DFT results

L21 GaNi₂Sc, titanium substituting for scandium (TiSc), 1-in-8 replacement; r²SCAN; unit cell dimension a: 5.969 Å; average distance from the dopant site to its 8 nearest neighbors: 2.495 Å; relative change in mean atomic volume: -0.913 %
FeNb₃Zr₂ [R-3m]; r²SCAN; mean atomic volume: 18.5 Å^3/atom
NbFrF₆ (11-20) [R-3], film 12.2 angstroms in thickness; PET-MAD-S 1.6 (machine-learned potential); specific surface energy: 0.09 J/m^2
CoCr₂B₂ [P4/mbm], neutral boron vacancy defect (VB), 40 atoms per supercell; EV93; density of states N(E) averaged over approximately EF ± 0.4 eV: 0.991 states/eV per atom; spin polarization near the Fermi level: -12.05 %; cell spin magnetic moment: 18.47 μ_B; highest spin magnetic moment among all atomic sites: 1.136 μ_B
WAl12 [Im-3], Be substituting for Al, 8.33% Be; HSE06; density of states N(E) averaged over approximately EF ± 0.4 eV: 0.344 states/eV per atom
Fr₄OCl₂, (100)-oriented film, thickness ≈ 14 Å, indices referred to the ordered cell; PBEsol; EA: 1.78 eV
SnTa₃ [Pm-3n], yttrium substituting for tantalum (YTa), 1-in-24 replacement; PBEsol; substitution energy E_sub: 0.99 eV
RbAlPH [P63mc], (11-20) surface, 9.9 Å film; r²SCAN; specific surface energy: 0.52 J/m^2
rocksalt tin monoarsenide (110) [Fm-3m], film 16.2 angstroms in thickness; WC; E_vac − EF: 4.59 eV
Pt₈La₃Ca [R3m], neutral lanthanum-on-platinum antisite defect (LaPt) (site 4 of 4), 48-atom host supercell, chemical potentials taken from the elemental phases; TM (remark: doubtful: it includes the strain energy of another functional's geometry); formation enthalpy: 2.48 eV
Ba2IrAgN [P4/mmm], P substituting for N, 1 in 6; TM; substitution energy E_sub: 0.66 eV
Ti₂HfTe₅Se [Cc]; r2SCAN+D3(BJ); density of states N(E) averaged over approximately EF ± 0.4 eV: 0.420 states/eV per atom; excess enthalpy over a mechanical mixture of P-31c HfTi₂Se₆ and P-31c HfTi₂Te₆: 4.616 meV atom⁻¹
WTi3C4 [I4/mmm], (100) surface, 4.3 Å film; HSE06 (remark: doubtful); density of states N(E) averaged over approximately EF ± 0.2 eV: 0.262 states/eV per atom
Mn3Ga2Al [Cmmm]; HSE06; density of states N(E) averaged over approximately EF ± 0.2 eV: 0.383 states/eV per atom; spin polarization near the Fermi level: -39.92 %; highest spin magnetic moment among all atomic sites: 3.750 μ_B
Sr₄Sb₂O (100) [I4mm], film 9.9 angstroms in thickness; SCAN+rVV10; E_vac − E_VBM: 2.85 eV
Cu₂AgPS₄ [Pmn2₁], palladium substituting for copper (PdCu), Pd doping level: 12.5%; HSE06 (remark: doubtful: the cells may differ in a second way, such as a distortion that only some of them made, so their differences needn't come from the stated change); computed energy of the lowest unoccupied state relative to the highest occupied state: 1.138 eV